Computed values

SiGeSb2Se6 [R-3], R-3 order with 100% unlike pairs by BEEF-vdW => energy relative to the ordered R3 structure 0.125 meV per atom
InAsS2 [C2/m] by DFT-PBEsol => conduction-band effective mass 0.20 m_e
Ca2Au2Cd3 [C2/m] by PET-MAD-S 1.6 (machine-learned potential) => compression modulus 56 GPa
RePtSe2Te2 [P-3m1] by DFT-r2SCAN => total magnetic moment per atom 0.27 μB/atom
ordered MnAl1.5Ga1.5 [C222], +2.4% biaxial strain parallel to (001) by DFT-PBEsol (remark: doubtful) => E_strain 10.94 meV per atom
Hf2Ni2Au intermetallic [P4/mbm] by DFT-PBEsol => crystallographic density D_x 14.31 g cm⁻³, mean distance to the closest neighbouring atom 2.549 angstrom, a-axis lattice constant 6.914 angstrom, unit-cell parameter c 3.260 angstrom, Hf-site bond length averaged over the 6 nearest neighbours 2.618 angstrom
YScIn2N4 [R3m], +3% biaxial strain in the (0001) plane by MACE-MPA-0 (machine-learned potential) => E_strain 24.47 meV per atom, average in-plane normal stress (+ tensile, − compressive) 9.487 GPa
FeSnAl [I4mm] by DFT-r2SCAN => D(E) averaged from about 0.2 eV below to about 0.2 eV above E_F 0.173 states/eV per atom, mean magnitude of the group velocity on the Fermi surface 6.499 10⁵ m/s, spin polarization around the Fermi energy 95.90 %, G_Hill 60.84 GPa, Young's modulus E in the Hill approximation 157.0 GPa, elastic stiffness coefficient c11 176.1 GPa
SiClF3 [Cmc2_1], at 3 gigapascals by PBEsol+D3(BJ) (remark: doubtful) => direction-averaged hole mass m_h (harmonic mean) 2.947 m_e
rubidium potassium silver carbide RbK2Ag3C6 [C2/m] by G0W0+BSE => E_b^exc of the direct-exciton ground state 1.002 eV, BSE refractive index at 589 nm 1.883
LaCoZn3 intermetallic [Pm-3m] by DFT-PBEsol => atomic volume 18.8 Å³/atom
V2Re2S3Te5 [P3m1], in the Mo2Re2S3Te5 lattice by rVV10 (remark: doubtful) => largest atomic spin magnetic moment 0.870 Bohr magnetons